DFT results

BaAs4O6Te (space group P6/mmm) / optB86b-vdW / total magnetic moment per atom: 0.00 μB/atom